Ba3PdCd3 (space group Imm2, #44) by r2SCAN meta-GGA => shear modulus 10 GPa, Young's modulus 25 GPa
TaMnGe (space group P-62m, #189) by r2SCAN meta-GGA => shear modulus 94 GPa, Young's modulus 236 GPa
HfVMo (space group Imma, #74) by r2SCAN meta-GGA => shear modulus 53 GPa, Young's modulus 146 GPa
ordered Ge0.5Si0.5S2 (space group P2_1/c, #14) by r2SCAN meta-GGA => shear modulus 7 GPa, Young's modulus 17 GPa